2H-MoS2 (P63/mmc) with Ti on 4.17% of the Mo sites (7.7×10²⁰ cm⁻³), bulk layered crystal, periodic array of neutral dopants, at the undoped r2SCAN+rVV10 lattice; r2SCAN+rVV10 (remark: not checked against measurements); average linear lattice strain if the cell were allowed to relax: -0.074 %; Δc/c upon cell relaxation: -1.029 %; linear strain transverse to c on releasing the cell constraint: 0.403 %; fractional lattice constant change divided by dopant number density: -0.97 Å3; calculated Eg(strained) − Eg(unstrained) for the dopant-induced lattice strain alone: -0.062 eV
hexagonal lanthana (P3̄m1), (Hᵢ + Sr_La) complex, charge -1, spin 1/2, about Cs symmetry, nucleus: La with 7 O at 2.35 to 2.74 Å, 4.84 Å from the atom with the most spin, mean of 2 alike; DD-PBE0 on HSE06 geometries (remark: this charge is never the stable one; the isotropic part lacks core polarization); ¹³⁹La isotropic hyperfine coupling constant: 19.9 MHz; ¹³⁹La dipolar hyperfine term A_dip (A∥ = A_iso + 2A_dip): 3.19 MHz
polar orthorhombic (Pca21) HfO2 with Sc on 6.25% of the cation sites and H on 3.12% of the anion sites, stress-free, one quasi-random Hf30Sc2O62H2 cell; HSE06 on r2SCAN+rVV10 geometries (remark: not checked against measurements); calculated energy band gap (counting any defect levels): 5.93 eV
cubic MgO (magnesium oxide) (Fm3̄m), (Sc_Mg + B_Mg) complex, charge +1, spin 1/2, about Cs symmetry, nucleus: Sc with 6 O at 2.04 to 2.19 Å, part of the defect, 3.45 Å from the atom with the most spin; PBEsol on HSE06 geometries; N↑ − N↓ in the atom's Voronoi cell: 0.001 electrons
amorphous In-Ga-Zn-O (In:Ga:Zn = 2:3:1), O atom (of a hydroxyl; neighbours In at 2.09 Å (which has 6 O), Ga at 2.15 Å (5 O), In at 2.29 Å (6 O); H at 0.978 Å; 0.98 Å from the defect) at interstitial H (charge +1; as a hydroxyl; nearest metals Ga at 2.5 Å, In at 2.6 Å, Ga at 2.7 Å, In at 2.9 Å and Ga at 2.9 Å); HSE06 on r2SCAN geometries (remark: such values missed their lab check; a learned potential made the glass); ¹⁷O quadrupole coupling C_Q (eQV_zz/h): -6.16 MHz; quadrupolar asymmetry: 0.33
bare Mo(110), ordered monolayer of the carboxylic acid C8H8O2 (R-COOH → RCOO* + ½ H2, R = benzyl), 4.77 molecules per nm², 2 per cell; rev-vdW-DF2 (remark: this kind of calculation missed its lab check; such changes were mostly too negative; a carboxylate has bent over, and binds through its carbon too); work function change upon coating: -0.71 eV
amorphous In-Ga-Zn-O (In:Ga:Zn = 1:2:1), Zn atom (neighbours O at 1.93, 1.93, 2.07, 2.09 and 2.26 Å; nearest metal Ga at 2.93 Å; 2.7 Å from the defect) at interstitial H (charge +1; as a hydroxyl; nearest metals In at 2.6 Å, Zn at 2.7 Å, In at 2.8 Å, Zn at 2.9 Å and In at 3.0 Å); r2SCAN (remark: such values missed their lab check; a learned potential made the glass); ⁶⁷Zn quadrupolar coupling constant C_Q: -23.3 MHz; quadrupolar asymmetry: 0.81
CoSi2 (Fm-3m), P trapped at a vacancy of Si, P next to 4 Co and 6 Si; r2SCAN; QTAIM atomic charge q(P): -0.33 e; phosphorus atomic volume V from Bader partitioning: 14.7 Å3
hexagonal Ru (ruthenium) (P6₃/mmc), random distribution of Mg on the Ru sublattice, defect-to-lattice-site ratio 6.2:100, frozen ions, orientationally averaged; PBEsol + Kubo-Greenwood; ρ_res: 37.3 micro-ohm cm; ratio of residual resistivity ρ0 to defect content: 6.0 μΩ cm per % of sites
short-circuited TaN(111)/Hf₀.₅Zr₀.₅O₂(001)/TaN(111) capacitor with a polar Pca2_1 film and Ta-terminated electrodes, 8-cation-layer single-domain film, chemically ordered alloy, rock-salt TaN electrodes strained to match it, abrupt interfaces, polarization relative to cubic fluorite, N-enriched top interface (1/2 atom added per outermost cation), polarized toward the bottom electrode; PBEsol on r2SCAN+rVV10 geometries (remark: the same calculation in HSE06 missed its lab check; an electrode reconstructed); electron barrier Φe at the interface with negative bound polarization charge: 0.86 eV; electron barrier height for polarization directed toward the interface: 1.58 eV; hole barrier height for polarization directed away from the interface: 3.20 eV; hole barrier height for polarization directed toward the interface: 2.48 eV
zinc-blende CdTe (F-43m), Zr on Cd's site, charge +2, atom: Cd with 4 Te at 2.81 to 2.98 Å, 4.7 Å from the defect; r2SCAN ΔSCF (remark: such values missed their lab check, which had only other elements); Cd 3d core-electron binding energy shift (ΔCEBE) relative to the pristine lattice: 0.57 eV; Cd 3d BE shift due to initial-state effects, relative to the perfect lattice: 0.58 eV; screening contribution to the Cd 3d binding-energy shift with respect to the pristine crystal: -0.01 eV
vanadium-doped 2H-MoSe₂ (P63/mmc) at a doping level of 6.7×10²⁰ atoms/cm³ (4.17% Mo-site substitution), bulk layered material, ordered neutral dopants, lattice constants fixed at pristine r2SCAN+rVV10 values, SOC neglected; TASK on r2SCAN+rVV10 geometries (remark: not checked against measurements); band velocity renormalization v/v_undoped at the Fermi surface (corrected for Brillouin-zone folding): 0.89; unfolded spectral weight at the Fermi level: 72 %; V-derived fraction of the band at the Fermi level EF: 13 %; percentage contribution of the replaced atom to the undoped band at the Fermi level: 3.2 %
Ge(100)-2×1 with the dangling bond of every dimer atom saturated by one H, etch step (*Ge)2(*GeH)Ge• + Cl2(g) → (*Ge)2(*GeH)GeCl + Cl(g) (the dangling bond taking Cl from Cl2), A_cell = 1.28 nm²; RPBE//r2SCAN+rVV10 (remark: not checked against measurements; without the halogen atom's spin-orbit coupling); adsorption energy ΔE_ads of the unreacted species (more negative = more strongly bound): 0.04 eV
an O vacancy with added 2 H near the interface of Al2O3 on cation-terminated In0.5Ga0.5As(001), 0.1 Å into the In0.5Ga0.5As from interface 1, the upper cation-terminated (001) face of In0.5Ga0.5As against Al2O3; r2SCAN (remark: one site in one model; one charge is only metastable; the passivant doesn't stay bonded at the defect; the same calculation in HSE06 missed its lab check); Fermi level position above the In₀.₅Ga₀.₅As VBM where the stable charge state changes between +4 and +2: -1.14 eV; Fermi level position above the In₀.₅Ga₀.₅As VBM where the stable charge state changes between +3 and +2: -2.31 eV
gaseous Mn(iPr-amd)2⁻, septet, anion of: bis(N,N'-diisopropylacetamidinato)manganese; ωB97X-D3(BJ) (remark: the ion is at best metastable); E_ZPE: 13.309 eV
OH⁻-mediated Sc–N bond scission in the ScN model cluster ScF₂(H₂O)-NHSc(OH)₂(H₂O) in water, 3 additional explicit water molecules, 1 M etchant, hydrolysis; ωB97M-V/C-PCM//B3LYP-D4 (remark: this method missed its lab check; the change with temperature is unreliable; the metal has fewer neighbors than in many solids, so may react far more easily than its film; the metal may hold too few waters; ωB97M-V's barriers on metals are below measured ones; forms with a further bridge, which can be much lower, were left out); log10 of the per-bond transition state theory rate in s⁻¹ at 80 °C in 1 M etchant: 5.6